{"compound": "single Na adatom on H-terminated Si(111) (one H per surface Si atom)", "method": "r2SCAN+rVV10", "remark": "this method missed its lab check on barriers; may depend on the cell and k-mesh", "adatom migration barrier for hopping in the most favorable direction [eV]": 0.169}
{"compound": "the reaction NiCl2* → NiCl* + Cl* on Al/Ni-terminated NiAl(110) precovered with 7.5 Cl per nm²", "system": "0.94 nm² cell", "method": "r2SCAN+rVV10//rev-vdW-DF2", "remark": "the same calculation in rev-vdW-DF2 missed its lab check on clean surfaces' barriers; the saddle has no imaginary mode on a rigid slab; the layer rearranges into a higher form than its reference, and a lower one may exist", "reverse reaction barrier with respect to separately adsorbed products [eV]": 1.10, "apparent activation energy relative to the gas-phase reactant [eV]": -1.53, "change in transition-state energy from the clean surface, with both energies relative to the gas [eV]": 1.03}
{"compound": "amorphous In-Ga-Zn oxide (In:Ga:Zn = 1:3:6)", "system": "11 non-hydroxyl O atoms (those within 4 Å of the defect) at interstitial H (charge -1; as a hydroxyl; nearest metals Ga at 2.5 Å, Zn at 2.5 Å, In at 3.0 Å, In at 3.0 Å and Ga at 3.0 Å)", "method": "DFT (r2SCAN)", "remark": "not checked against measurements; a learned potential made the glass; it may ionize in a larger cell; metals trap two of the electrons, and in HSE06 such forms are almost never as stable as charge +1; without the cell's charged background, about 0.2 eV higher per unit of positive charge", "average O 1s XPS binding-energy shift (initial-state approximation, referenced to the same atoms without the defect) [eV]": -0.09}
{"compound": "amorphous In-Zn oxide (In:Zn = 2:1)", "system": "O atom (neighbours Zn at 1.86 Å (which has 4 O), In at 2.09 Å (5 O), In at 2.09 Å (6 O)), defect-free, quenched sample 6, 1 eV broadening, energy scale calibrated to ZnO's measured peak", "method": "r2SCAN with half a core hole", "remark": "such values missed their lab check; a learned potential made the glass", "O K-edge absorption onset at a cross section of 0.25 Mb [eV]": 531.08, "O K-edge XAS centroid (528–548 eV) [eV]": 538.63, "X-ray absorption peak energy Ep (O K edge, 1st of 3 peaks) [eV]": 534.3, "energy of the 2nd of 3 maxima in the oxygen K-edge X-ray absorption spectrum [eV]": 539.8, "energy position of peak 3 of 3 in the O K-edge absorption spectrum [eV]": 544.0}
{"compound": "gaseous CdO", "system": "name: cadmium monoxide", "method": "G0W0@ωB97X-D3(BJ)//ωB97X-D3(BJ)", "remark": "spin-contaminated", "ionization energy of occupied level 1, counted from the highest, degenerate levels grouped [eV]": 8.4}
{"compound": "Mo(110), with half a layer of O in threefold hollows (2×1)", "system": "Cl atom (bonded to Mo, and to 2 Mo of the surface) of intact adsorbed MoOCl4, coverage 0.89 per nm²", "method": "r2SCAN ΔSCF on r2SCAN+rVV10 geometries", "remark": "its lab check passed, but had no case like this; partly dissociated, with a bond stretched by over 18%; at best metastable, as a reacted form is lower", "Cl 2p3/2 core-level binding energy relative to EF (calibrated against one experimental peak) [eV]": 198.75}
{"compound": "the aqueous cleavage of the Al-P bond of Al(OH)2(H2O)-PH2 (a cluster model of AlP) by OH⁻", "system": "3 further explicit waters, etchant at 1 mol/L, hydrolysis", "method": "LC-ωPBE-D3(BJ)/SMD//B3LYP-D4", "remark": "this method missed its lab check; the metal has fewer neighbors than in many solids, so may react far more easily than its film; the metal may hold too few waters; ωB97M-V's barriers on metals are below measured ones", "Δ‡G at 25 °C (greatest increase from the reactants or any preceding local minimum) [kJ mol⁻¹]": 38.7, "log10 of the Eyring rate constant per bond (s⁻¹) at 25 °C and 1 M etchant": 6.0}
{"compound": "MoP", "space_group": "No. 187", "system": "WC-type structure, in shear on (10-10) along [-12-10], other stresses relaxed", "method": "DFT (r2SCAN)", "change in volume when sheared to 1.4% strain [%]": 0.0, "change in volume when sheared to 3.5% strain [%]": 0.0, "change in volume when sheared to 7% strain [%]": 0.1, "change in volume when sheared to 10.5% strain [%]": 0.3, "change in volume when sheared to 14% strain [%]": 0.4, "change in volume when sheared to 17.5% strain [%]": 0.5}